DFT results

| formula | symmetry | theory | elastic constant C44 [GPa] | Poisson's ratio (Voigt–Reuss–Hill average) | longitudinal wave velocity of the polycrystalline aggregate [km/s] | polycrystalline shear wave velocity [km/s] | Debye characteristic temperature from elastic data [K] |
|---|---|---|---|---|---|---|---|
| manganese iron aluminum sulfide Mn2Fe3AlS8 | R-3m, #166 | PET-OMat-S (machine-learned potential) | 34.50 | 0.321 | 5.492 | 2.820 | 367.5 |
| NaLiZnTe2 | P3m1 | SevenNet-0+D3(BJ) (machine-learned potential) | 9.89 | 0.323 | 3.093 | 1.582 | 180.4 |
| CsKGe2As2 | P3m1 | PET-OMat-S+D3(BJ) (machine-learned potential) | 21.53 | 0.238 | 3.483 | 2.042 | 220.1 |
| intermetallic Pd6AuCu | P4/mmm, #123 | DFT-PBEsol | 84.53 | 0.365 | 4.616 | 2.131 | 293.3 |